Simulation summary

Ca and Si co-doped wurtzite AlN (16.7% and 16.7% of cation sites, respectively), (0001) film, biaxial strain ε = -1%, one quasi-random cation arrangement in an Al$_{32}$Ca$_{8}$Si$_{8}$N$_{48}$ cell by r²SCAN+rVV10 -> mean q$_{B}$(Al) 2.49 e, mean q$_{B}$(Ca) 1.42 e, mean q$_{B}$(Si) 3.13 e, mean q$_{B}$(N) -2.42 e
wurtzite Al0.75Sc0.25N with Mg on 8.33% of the cation sites and Zr on 8.33% of the cation sites, stress-free, one quasi-random Al28Sc12Zr4Mg4N48 cell by r²SCAN+rVV10 -> mean q$_{B}$(Al) 2.49 e, mean q$_{B}$(Zr) 2.29 e, mean q$_{B}$(Sc) 1.89 e, mean q$_{B}$(Mg) 1.70 e, mean q$_{B}$(N) -2.26 e
hexagonal wurtzite Al$_{0.67}$Sc$_{0.33}$N with a cation-site Hf fraction of 4.17% and an anion-site C fraction of 4.17%, cell and ions relaxed to zero stress, single Al$_{30}$Sc$_{16}$Hf$_{2}$C$_{2}$N$_{46}$ SQS cell by r²SCAN+rVV10 -> mean q$_{B}$(Al) 2.49 e, mean q$_{B}$(Sc) 1.88 e, mean q$_{B}$(Hf) 2.28 e, mean q$_{B}$(N) -2.26 e, mean q$_{B}$(C) -2.76 e
polar orthorhombic (Pca21) HfO2 with Al on 6.25% of the cation sites, compensating vacancies on 1.56% of the O sites and uncompensated vacancies on 1.56% of the O sites, stress-free, one quasi-random Hf30Al2O62 cell by r²SCAN+rVV10 -> mean q$_{B}$(Al) 2.59 e, mean q$_{B}$(Hf) 2.69 e, mean q$_{B}$(O) -1.38 e
cubic zinc-blende Al$_{0.67}$Sc$_{0.33}$N with 4.17% of the cations substituted by La, cell and ions relaxed to zero stress, single Al$_{30}$Sc$_{16}$La$_{2}$N$_{48}$ SQS cell by r²SCAN+rVV10 -> mean q$_{B}$(Al) 2.48 e, mean q$_{B}$(Sc) 1.86 e, mean q$_{B}$(La) 1.78 e, mean q$_{B}$(N) -2.24 e
h-BN-like Al$_{0.67}$Sc$_{0.33}$N with 4.17% In substitution on the cation sublattice, layers constrained to be planar, cell and ions relaxed to zero stress, single Al$_{30}$Sc$_{16}$In$_{2}$N$_{48}$ SQS cell by r²SCAN+rVV10 -> mean q$_{B}$(Al) 2.51 e, mean q$_{B}$(Sc) 1.88 e, mean q$_{B}$(In) 1.60 e, mean q$_{B}$(N) -2.26 e
wurtzite Al0.83Sc0.17N with La on 16.7% of the cation sites, stress-free, one quasi-random Al32Sc8La8N48 cell by r²SCAN+rVV10 -> mean q$_{B}$(Al) 2.48 e, mean q$_{B}$(La) 1.79 e, mean q$_{B}$(Sc) 1.88 e, mean q$_{B}$(N) -2.27 e
Zn/Hf co-substituted AlN in the layered hexagonal phase, kept flat, with cation-site fractions of 12.5% and 12.5%, respectively, cell and ions relaxed to zero stress, single Al$_{36}$Zn$_{6}$Hf$_{6}$N$_{48}$ SQS cell by r²SCAN+rVV10 -> mean q$_{B}$(Al) 2.52 e, mean q$_{B}$(Hf) 2.35 e, mean q$_{B}$(Zn) 1.14 e, mean q$_{B}$(N) -2.33 e
hafnium-doped wurtzite Al$_{0.67}$Sc$_{0.33}$N (12.5% of the cation sites) with 4.17% compensating cation vacancies, cell and ions relaxed to zero stress, single Al$_{24}$Sc$_{16}$Hf$_{6}$N$_{48}$ SQS cell by r²SCAN+rVV10 -> mean q$_{B}$(Al) 2.49 e, mean q$_{B}$(Sc) 1.89 e, mean q$_{B}$(Hf) 2.34 e, mean q$_{B}$(N) -2.17 e
aluminum- and fluorine-doped Hf$_{0.5}$Zr$_{0.5}$O$_{2}$ in the nonpolar Pbcn o-phase (3.12% of cation sites and 1.56% of anion sites, respectively), cell and ions relaxed to zero stress, single Zr$_{16}$Hf$_{15}$AlO$_{63}$F SQS cell by r²SCAN+rVV10 -> mean q$_{B}$(Al) 2.61 e, mean q$_{B}$(Hf) 2.74 e, mean q$_{B}$(Zr) 2.70 e, mean q$_{B}$(O) -1.37 e, mean q$_{B}$(F) -0.86 e
hafnium-doped wurtzite Al$_{0.75}$Sc$_{0.25}$N (18.8% of the cation sites) with 6.25% compensating cation vacancies, cell and ions relaxed to zero stress, single Al$_{24}$Sc$_{12}$Hf$_{9}$N$_{48}$ SQS cell by r²SCAN+rVV10 -> mean q$_{B}$(Al) 2.50 e, mean q$_{B}$(Hf) 2.37 e, mean q$_{B}$(Sc) 1.89 e, mean q$_{B}$(N) -2.17 e
wurtzite AlN with Ca on 33.3% of the cation sites and V on 16.7% of the cation sites, stress-free, one quasi-random Al24Ca16V8N48 cell by r²SCAN+rVV10 -> mean q$_{B}$(Al) 2.47 e, mean q$_{B}$(V) 1.94 e, mean q$_{B}$(Ca) 1.44 e, mean q$_{B}$(N) -2.04 e
layered hexagonal (held flat) AlN with Sc on 33.3% of the cation sites, clamped to the wurtzite phase's (0001) plane at -3% biaxial strain, one quasi-random Al32Sc16N48 cell by r²SCAN+rVV10 -> mean q$_{B}$(Al) 2.52 e, mean q$_{B}$(Sc) 1.83 e, mean q$_{B}$(N) -2.29 e
Ca and Ti co-doped wurtzite AlN (8.33% and 8.33% of cation sites, respectively), (0001) film, biaxial strain ε = -3%, one quasi-random cation arrangement in an Al$_{40}$Ca$_{4}$Ti$_{4}$N$_{48}$ cell by r²SCAN+rVV10 -> mean q$_{B}$(Al) 2.50 e, mean q$_{B}$(Ca) 1.41 e, mean q$_{B}$(Ti) 2.04 e, mean q$_{B}$(N) -2.37 e
h-BN-like bulk AlN (layers kept flat) with 4.17% cation-site Ti and 4.17% anion-site C substitution, cell and ions relaxed to zero stress, single Al$_{46}$Ti$_{2}$C$_{2}$N$_{46}$ SQS cell by r²SCAN+rVV10 -> mean q$_{B}$(Al) 2.52 e, mean q$_{B}$(Ti) 2.02 e, mean q$_{B}$(N) -2.49 e, mean q$_{B}$(C) -2.84 e
HfO$_{2}$ + 6.25 at.% Al + 6.25 at.% Ta (cation basis), orthorhombic Pbca, antipolar, cell and ions relaxed to zero stress, single Hf$_{28}$Al$_{2}$Ta$_{2}$O$_{64}$ SQS cell by r²SCAN+rVV10 -> mean q$_{B}$(Al) 2.60 e, mean q$_{B}$(Hf) 2.73 e, mean q$_{B}$(Ta) 3.04 e, mean q$_{B}$(O) -1.37 e
nitrogen-deficient layered hexagonal Al$_{0.75}$Sc$_{0.25}$N (no buckling allowed) with Zn at a cation fraction of 6.25% compensated by vacancies at 2.08% of the nitrogen positions, cell and ions relaxed to zero stress, single Al$_{33}$Sc$_{12}$Zn$_{3}$N$_{47}$ SQS cell by r²SCAN+rVV10 -> mean q$_{B}$(Al) 2.51 e, mean q$_{B}$(Sc) 1.88 e, mean q$_{B}$(Zn) 1.07 e, mean q$_{B}$(N) -2.31 e
rocksalt (RS) AlN supercell with substitutional doping of 8.33 Zn per 100 cations and 8.33 O per 100 anions, cell and ions relaxed to zero stress, single Al$_{44}$Zn$_{4}$N$_{44}$O$_{4}$ SQS cell by r²SCAN+rVV10 -> mean q$_{B}$(Al) 2.55 e, mean q$_{B}$(Zn) 1.23 e, mean q$_{B}$(N) -2.50 e, mean q$_{B}$(O) -1.73 e
wurtzite AlN with Lu on 16.7% of the cation sites, (0001) film at 0% biaxial strain, one quasi-random Al40Lu8N48 cell by r²SCAN+rVV10 -> mean q$_{B}$(Al) 2.49 e, mean q$_{B}$(Lu) 1.93 e, mean q$_{B}$(N) -2.40 e
h-BN-like Al$_{0.67}$Sc$_{0.33}$N with 8.33% Y substitution on the cation sublattice, layers constrained to be planar, pinned to the wurtzite polymorph's (0001) surface mesh, biaxial in-plane strain of +3%, cation disorder from a single Al$_{28}$Sc$_{16}$Y$_{4}$N$_{48}$ SQS by r²SCAN+rVV10 -> mean q$_{B}$(Al) 2.50 e, mean q$_{B}$(Sc) 1.87 e, mean q$_{B}$(Y) 1.94 e, mean q$_{B}$(N) -2.25 e
nitrogen-deficient layered hexagonal Al$_{0.75}$Sc$_{0.25}$N (no buckling allowed) with Ca at a cation fraction of 18.8% compensated by vacancies at 6.25% of the nitrogen positions, cell and ions relaxed to zero stress, single Al$_{27}$Sc$_{12}$Ca$_{9}$N$_{45}$ SQS cell by r²SCAN+rVV10 -> mean q$_{B}$(Al) 2.48 e, mean q$_{B}$(Ca) 1.42 e, mean q$_{B}$(Sc) 1.88 e, mean q$_{B}$(N) -2.27 e
AlN (wurtzite), B content 25% of cation sites, cell and ions relaxed to zero stress, single Al$_{36}$B$_{12}$N$_{48}$ SQS cell by r²SCAN+rVV10 -> mean q$_{B}$(Al) 2.50 e, mean q$_{B}$(B) 2.21 e, mean q$_{B}$(N) -2.43 e
Mg/Ti co-substituted Al$_{0.67}$Sc$_{0.33}$N in the layered hexagonal phase, kept flat, with cation-site fractions of 2.08% and 2.08%, respectively, cell and ions relaxed to zero stress, single Al$_{30}$Sc$_{16}$TiMgN$_{48}$ SQS cell by r²SCAN+rVV10 -> mean q$_{B}$(Al) 2.51 e, mean q$_{B}$(Sc) 1.88 e, mean q$_{B}$(Mg) 1.70 e, mean q$_{B}$(Ti) 2.07 e, mean q$_{B}$(N) -2.27 e
AlN (wurtzite), Yb content 4.17% of cation sites, cell and ions relaxed to zero stress, single Al$_{46}$Yb$_{2}$N$_{48}$ SQS cell by r²SCAN+rVV10 -> mean q$_{B}$(Al) 2.50 e, mean q$_{B}$(Yb) 1.91 e, mean q$_{B}$(N) -2.47 e
layered hexagonal (held flat) AlN with Be on 8.33% of the cation sites and O on 8.33% of the anion sites, stress-free, one quasi-random Al44Be4N44O4 cell by r²SCAN+rVV10 -> mean q$_{B}$(Al) 2.53 e, mean q$_{B}$(Be) 1.75 e, mean q$_{B}$(N) -2.53 e, mean q$_{B}$(O) -1.78 e
wurtzite AlN with Ca on 16.7% of the cation sites and Zr on 16.7% of the cation sites, (0001) film at -3% biaxial strain, one quasi-random Al32Ca8Zr8N48 cell by r²SCAN+rVV10 -> mean q$_{B}$(Al) 2.49 e, mean q$_{B}$(Ca) 1.42 e, mean q$_{B}$(Zr) 2.25 e, mean q$_{B}$(N) -2.27 e
Zn and Hf co-doped wurtzite AlN (16.7% and 16.7% of cation sites, respectively), (0001) film, biaxial strain ε = 0%, one quasi-random cation arrangement in an Al$_{32}$Zn$_{8}$Hf$_{8}$N$_{48}$ cell by r²SCAN+rVV10 -> mean q$_{B}$(Al) 2.50 e, mean q$_{B}$(Zn) 1.09 e, mean q$_{B}$(Hf) 2.33 e, mean q$_{B}$(N) -2.23 e
cubic zinc-blende Al$_{0.83}$Sc$_{0.17}$N with 4.17% of the cations substituted by Lu, cell and ions relaxed to zero stress, single Al$_{38}$Sc$_{8}$Lu$_{2}$N$_{48}$ SQS cell by r²SCAN+rVV10 -> mean q$_{B}$(Al) 2.49 e, mean q$_{B}$(Sc) 1.86 e, mean q$_{B}$(Lu) 1.90 e, mean q$_{B}$(N) -2.36 e
AlN (wurtzite), In content 33.3% of cation sites, (0001) film, biaxial strain ε = 0%, one quasi-random cation arrangement in an Al$_{32}$In$_{16}$N$_{48}$ cell by r²SCAN+rVV10 -> mean q$_{B}$(Al) 2.49 e, mean q$_{B}$(In) 1.55 e, mean q$_{B}$(N) -2.18 e
wurtzite Al$_{0.67}$Sc$_{0.33}$N with substitutional Ca on 18.8% of cations, charge-compensated by N vacancies on 6.25% of the N sublattice, cell and ions relaxed to zero stress, single Al$_{23}$Sc$_{16}$Ca$_{9}$N$_{45}$ SQS cell by r²SCAN+rVV10 -> mean q$_{B}$(Al) 2.47 e, mean q$_{B}$(Sc) 1.86 e, mean q$_{B}$(Ca) 1.42 e, mean q$_{B}$(N) -2.21 e
Hf$_{0.5}$Zr$_{0.5}$O$_{2}$ + 12.5 at.% Al + 12.5 at.% Nb (cation basis), orthorhombic Pbca, antipolar, cell and ions relaxed to zero stress, single Hf$_{12}$Zr$_{12}$Al$_{4}$Nb$_{4}$O$_{64}$ SQS cell by r²SCAN+rVV10 -> mean q$_{B}$(Al) 2.60 e, mean q$_{B}$(Hf) 2.73 e, mean q$_{B}$(Zr) 2.69 e, mean q$_{B}$(Nb) 2.87 e, mean q$_{B}$(O) -1.36 e
hexagonal wurtzite Al$_{0.75}$Sc$_{0.25}$N with a cation-site Hf fraction of 4.17% and an anion-site C fraction of 4.17%, cell and ions relaxed to zero stress, single Al$_{34}$Sc$_{12}$Hf$_{2}$C$_{2}$N$_{46}$ SQS cell by r²SCAN+rVV10 -> mean q$_{B}$(Al) 2.49 e, mean q$_{B}$(Sc) 1.89 e, mean q$_{B}$(Hf) 2.24 e, mean q$_{B}$(N) -2.31 e, mean q$_{B}$(C) -2.75 e